Simulation summary

formula; space group; method; remark; total magnetic moment per atom [Bohr magnetons per atom]
UZr2Nb2; R-3m, rhombohedral; DFT-PBE; -; 0.00
Pd2HgSb2; P21/m, monoclinic; r²SCAN+rVV10; -; 0.00
rock-salt TiC; Fm-3m; DFT-r2SCAN; -; 0.00
FeNbCl6; C2, monoclinic; r²SCAN+U; the magnetic order is undecided; 0.38
Sc6RuPtGa; Immm, orthorhombic; DFT-r2SCAN; -; 0.05
La2Pt; P21/c, monoclinic; DFT-r2SCAN; -; 0.00
Na3EuCl6; R-3, rhombohedral; DFT-r2SCAN; the magnetic order is undecided; 0.60
Mn2BrCl3; P-3m1, trigonal; DFT-PBE; -; 0.83
sodium cobalt oxide (NaCoO2); Pna21, orthorhombic; r²SCAN+U; -; 0.00
KBeH3; Pm-3m, cubic; DFT-r2SCAN; -; 0.00
KHgBO3; P21/m; DFT-PBEsol; -; 0.00
Ba2Fe2Al2H13; P3m1, trigonal; DFT-r2SCAN; the magnetic order is undecided; 0.05
Zr2Fe3Zn; P63/mmc, hexagonal; DFT-r2SCAN; -; 0.00
Os3Ir2Cu3; P-6m2, hexagonal; DFT-r2SCAN; -; 0.00
CsAu2As; P4/nmm, tetragonal; r²SCAN+rVV10; -; 0.00
Mn2TiO5; Cc, monoclinic; r²SCAN+U; -; 1.00
TiTa2B6; P6/mmm; DFT-r2SCAN; -; 0.00
tellurium chloropentafluoride (TeClF5); Pmn21, orthorhombic; r²SCAN+D4; -; 0.00
TlFeO2; I-42d; r²SCAN+U; -; 0.00
Pb5S4Br2; C2/m, monoclinic; r²SCAN+rVV10; -; 0.00
NiPt5Cu; Amm2, orthorhombic; DFT-r2SCAN; -; 0.19
Ca2MgF6; Immm, orthorhombic; r²SCAN+rVV10; -; 0.00
WMoCl6; R32, rhombohedral; r²SCAN+U+rVV10; -; 0.00
SrPtAl4Si2; P4/mmm, tetragonal; DFT-PBE; -; 0.00
Ca2CuIrO6; P-1, triclinic; DFT-r2SCAN; -; 0.00
RuReO4; P21, monoclinic; DFT-PBEsol; -; 0.00
HfF4; P4/nbm; r²SCAN+rVV10; -; 0.00
Rb2PuCl5; Pnma, orthorhombic; r²SCAN+rVV10; the magnetic order is undecided; 0.62
Na5Co2S5; I4mm, tetragonal; DFT-r2SCAN; -; 0.00
YAl3C3; P63/mmc, hexagonal; DFT-r2SCAN; -; 0.00
Al2AsP; P-4m2; DFT-r2SCAN; -; 0.00
NaNb2H7; Cmcm, orthorhombic; DFT-PBE; -; 0.00